First-principles data

| Crystal | Symmetry | System | Method | Bulk elastic modulus [GPa] |
|---|---|---|---|---|
| CaAu4P2 | R-3m, #166 | - | PET-MAD-S 1.6 (machine-learned potential) | 83 |
| Mo4CoRh | F-43m, #216 | using the Cr4CoRh cell parameters | SevenNet-l3i5 (machine-learned potential) | 846 |